Simulation summary

Calculations on Fe on Mo's site beside O on S's site in free-standing monolayer 2H-MoS2 with dielectric-dependent range-separated hybrid r2SCAN (remark: a charge is only barely stable; such values missed their lab check) yield a charge-state transition level (1-/2-) referenced to the VBM of 2.71 eV, a charge-state transition level (1-/2-) under the CBM of 0.04 eV and a position of the -1/-2 defect transition level relative to E$_{vac}$ of -3.95 eV. With DD-r2SCAN, we obtain for a S-on-O substitution paired with an O vacancy in monoclinic hafnium dioxide (P2$_1$/c, No. 14) (ground-state configuration in each charge state) (remark: its two charges lie on unlike sites or axes; not checked against measurements) a charge-state transition level (1+/0) referenced to the VBM of 4.97 eV, a rate of change with pressure of E$_T$ − E$_V$ for the (+1/0) level of 0 meV/GPa and a pressure derivative of the (+1/0) level depth below the conduction-band minimum of 7 meV/GPa. Calculations on Hf on Ga's site next to a vacancy of Ga in beta-Ga2O3 (C2/m) (on the Ga site with 4 O neighbours at a mean 1.84 Å and the Ga site with 4 O neighbours at a mean 1.84 Å, net spin 2 μB at charge 0 and 1 μB at charge -1) with DD-r2SCAN (remark: it has rearranged away from the named sites; one charge is never the lowest (negative U)) yield an acceptor ionization energy (0/1-) of 2.75 eV and a charge-state transition level (0/1-) under the CBM of 2.79 eV. With r2SCAN+rVV10 with HSE06 band edges, we obtain for a F-on-Se substitution in triclinic Ge$_4$SeS$_3$ (P-1, No. 2) (atomically ordered alloy) (remark: this method missed its lab check) a charge-state transition level (1+/1-) referenced to the VBM of 0.95 eV and a charge-state transition level (1+/1-) under the CBM of 0.67 eV.